Simulation summary

Calculations on AgCa2Ge4Pt3 [P-4m2] with r²SCAN yield a unit-cell parameter a of 4.339 Å and a c-axis lattice parameter of 10.18 Å.